First-principles data

We ran hybrid DFT (HSE06) on MgIn2Se2S2 (space group P1) (remark: doubtful: it includes the strain energy of another functional's geometry) and found that its energy of mixing from MgIn2Se4 and MgIn2S4 in the I-4 structure is 2.308 meV/atom.